Calculated properties

r²SCAN gives Mn2GeSi (No. 4) a formation energy of -0.2 eV/atom.